Computed values

compound  symmetry  case  theory  remark  formation energy [eV per atom]
Cu$_{2}$GaPtSc$_{4}$  R$\bar{3}$m, #166  -  vdW-DF-cx  doubtful: it includes the strain energy of another functional's geometry  -0.65
Ba$_{2}$PdPtSn$_{4}$  Amm2, #38  -  r²SCAN+rVV10  doubtful: it includes the strain energy of another functional's geometry  -0.82
InScN2  P-3m1  P-3m1 order with 25% unlike pairs  r²SCAN  -  -1.03
Cu$_{3}$Hg$_{4}$Pt  Pmmm, #47  -  vdW-DF-cx  doubtful: it includes the strain energy of another functional's geometry  -0.11